DFT-PBEsol predicts that the neutral La vacancy in SrMgLaIn in F-43m, No. 216 (32-atom cell, from the pure elements) has an E_form of 1.50 eV.
MACE-MPA-0 (machine-learned potential) gives a neutral Y vacancy in Mg3Y3AgZn2 in P31m (27-atom cell, from the pure elements) an E_form of 2.48 eV.
SCAN+rVV10 predicts that a neutral interstitial Al atom in HfPdSi in Pnma, No. 62 (24-atom cell, from the pure elements) (remark: doubtful: it includes the strain energy of another functional's geometry) has an E_form of 4.48 eV.
PET-MAD-S 1.6 (machine-learned potential) gives the neutral B vacancy (site 3 of 3) in Ga3Al2B3P8 in P222, No. 16 (32-atom cell, from the pure elements) an E_form of 3.58 eV.